First-principles data

[DFT-r2SCAN] monoclinic Sc₂FeSi₂ (C2/m, no. 12): net magnetization = 0.00 μ_B/atom
[DFT-r2SCAN] (001)-oriented orthorhombic GdGaSn₂ surface (Cmcm, no. 63): workfunction = 4.00 eV
[r2SCAN+rVV10] triclinic Cs₂Ca₃I₈ (P1̄, no. 2), no spin: heat of formation = -1.81 eV/atom
[DFT-HSE06] cubic Cd₂TiO₄ (Fd3̄m, no. 227): calculated energy gap = 3.93 eV
[PBEsol+DMFT at 600 K, paramagnetic] FeTiO3 (Cc): largest unscreened (instantaneous) local moment along one axis within DMFT = 3.86 μB, largest long-lived local moment along one axis in paramagnetic DMFT = 3.80 μB
[DFT-r2SCAN] trigonal PbMg₂F₆ (P3̄1m, no. 162): B_0 = 75 GPa
[DFT-r2SCAN] NbFe (R-3m): B_0 = 177 GPa
[PBEsol+DMFT at 600 K with a fixed double counting, paramagnetic] orthorhombic MnCoSi (Pnma): band gap of the paramagnetic state from DMFT = 0.0 eV, largest unscreened (instantaneous) local moment along one axis within DMFT = 3.23 μB, long-lived local magnetic moment (DMFT) = 2.94 μB
[DFT-PBEsol] Cr2C (Pbcn): modulus of rigidity (G) = 151 GPa, elastic modulus = 389 GPa
[r2SCAN+DMFT at 600 K with a fixed double counting, paramagnetic] orthorhombic YNi₅Zn₇ (Imm2, no. 44): band gap of the paramagnetic state from DMFT = 0.0 eV, DFT+DMFT mass enhancement factor = 1.18, linear specific-heat coefficient γ (DMFT, per f.u.) = 16.5 mJ/(mol K²), largest unscreened (instantaneous) local moment along one axis within DMFT = 0.95 μB, largest long-lived local moment along one axis in paramagnetic DMFT = 0.06 μB
[r2SCAN+rVV10] zinc-blende ZnS (F-43m): net magnetization = 0.00 μ_B/atom
[DFT-r2SCAN] (120)-oriented orthorhombic Zn₃CrN₄ surface (Pmn2₁, no. 31), no spin: surface energy = 1.13 J m-2